DFT results

Formula; Symmetry; Case; Method; Remark; Surface energy σ [J m-2]
(0 0 1) orthorhombic CoMo₅Ta₆ surface; Immm; t_film = 13.5 Å; DFT (r2SCAN); -; 3.03
In3B2PAs4; Imm2; (100) surface, 7.6 Å film; DFT (r2SCAN); -; 0.42
(1 0 0) orthorhombic Mo₃W₂Ta₃ surface; Immm; t_film = 4.8 Å; PET-OMat-S (machine-learned potential); -; 3.33
(112̄0) trigonal Mg₂SrF₆ surface; P3̄1m; t_film = 10.5 Å; PET-MAD-S 1.6+D3(BJ) (machine-learned potential); -; 0.89
(1 1 0) tetragonal AlMnSi surface; I4mm; t_film = 10.6 Å; DFT-PBEsol; -; 2.05
(1 0 0) tetragonal RuCaBN surface; P4/nmm; t_film = 3.6 Å; hybrid DFT (HSE06); doubtful: it includes the strain energy of another functional's geometry; 1.67
(0 0 1) cubic MoNb surface; Fd3̄m; t_film = 12.8 Å; DFT (r2SCAN); -; 3.26
Nb2W3Mo4; P-3m1; (0001) surface, 16.6 Å film; hybrid DFT (HSE06); doubtful: it includes the strain energy of another functional's geometry; 3.67